Computed values

LDA gives ZrZn5 in #65 a near-Fermi-level density of states (DOS, window half-width ≈ 0.2 eV) of 0.358 states/eV per atom.